Simulation summary

C12H14O16Zn3 (space group P-1) by r²SCAN+rVV10 → elastic stiffness constant C45 -1.7 GPa, elastic stiffness constant C46 6.2 GPa, elastic stiffness constant C56 4.8 GPa